Calculated properties

formula  case  theory  remark  result
hydroxylated α-cristobalite SiO2(101) (single silanols, 4.9 OH/nm²)  band of the twist of CH2 bonded to C and N (mixed with the rock of CH3 bonded to C; one mode per cell) at the reacting site after the step O-SiMe3* + SiH2(NEt2)2 → O-SiH2(NEt2)* + SiMe3(NEt2) (earlier: SiMe3(NMe2) binds at O-H and loses NMe2 as HNMe2), cell covering 1.6 square nanometres  DFT-PBEsol  not checked against measurements; the product may have lower forms; rough, from few k-points  sum of the two in-plane components of the infrared intensity per cell 15 km/mol
H/Si(110) (H-capped everywhere but the reacting site)  band of the symmetric B-H stretch of BH2 bonded to Ge (one mode per cell) at the reacting site after the step BH3(g) → BH2* + H* (at two bonded surface atoms (bare Ge and bare Ge)), cell covering 1.3 square nanometres  r2SCAN+rVV10  not checked against measurements; the product may have lower forms  IR intensity per cell with the field normal to the surface 33 km/mol